compound & space group & case & theory & remark & formation energy [eV/atom] \\
\hline
MgZn3O4 & Cm & - & PBEsol & - & -1.8 \\
trigonal GeSnS$_{3}$Se & P3m1 & - & PET-MAD-S 1.6+D3(BJ) (machine-learned potential) & - & -0.4 \\
Cs2SeBr3I3 & R3m & - & SevenNet-l3i5 (machine-learned potential) & - & -0.9 \\
trigonal C$_{3}$Si$_{5}$ & P3m1 & - & PBEsol & - & 0.5 \\
ZrNiGeSi & Pm & - & r2SCAN & doubtful: it includes the strain energy of another functional's geometry & -0.4 \\
tetragonal ZrAu$_{2}$ & I4/mmm & - & LDA & doubtful: it includes the strain energy of another functional's geometry & -0.6 \\
trigonal Rh$_{2}$PtNi & P3m1 & - & PET-OMat-S (machine-learned potential) & - & 0.0 \\
hexagonal NbMoS$_{2}$Se$_{2}$ & P$\bar{6}$m2 & - & r²SCAN+rVV10 & doubtful: it includes the strain energy of another functional's geometry & -1.0 \\
trigonal MgSiN$_{2}$ & P3m1 & - & PBE & - & -0.8 \\
trigonal Cs$_{3}$BiSbI$_{9}$ & P3m1 & - & PBE & - & -1.1 \\
monoclinic Ca$_{2}$Ag$_{3}$Ga$_{3}$ & Pm & - & PET-OMat-S (machine-learned potential) & - & -0.3 \\
orthorhombic AlB$_{3}$N$_{3}$Sb & Imm2 & - & rev-vdW-DF2 & - & -0.4 \\
Ti3C2Ta & P63/mmc & - & r2SCAN & - & -0.7 \\
rhombohedral GaSbSeTe$_{2}$ & R3m & - & LDA & - & -0.2 \\
InGaPAs & Pmm2 & - & SCAN & doubtful: it includes the strain energy of another functional's geometry & -0.3 \\
Mn4PbCr3O12 & Im-3 & - & PBE+U & - & -1.9 \\
monoclinic ZrTiSn$_{2}$Te$_{8}$ & P2/m & - & PBE+D3(BJ) & - & -0.4 \\
In3B5As8 & Pm & - & LDA & doubtful: it includes the strain energy of another functional's geometry & 0.3 \\
orthorhombic Ru$_{3}$Pt & Pmm2 & - & PET-OMat-S (machine-learned potential) & - & 0.0 \\
trigonal CoPt$_{3}$Al$_{6}$ & P3m1 & - & PBE & doubtful: it includes the strain energy of another functional's geometry & -0.8 \\
MnMgC2O6 & R-3 & - & PBE & - & -1.8 \\
orthorhombic Zr$_{2}$VN$_{3}$ & Immm & - & PBE & doubtful: it includes the strain energy of another functional's geometry & -1.6 \\
BaBF4I & F-43m & - & LAK & - & -3.1 \\
rhombohedral ordered In$_{1.5}$Ga$_{0.5}$O$_{3}$ & R32 & R32 atomic arrangement with 38% mixed pairs & PBE & - & -1.6 \\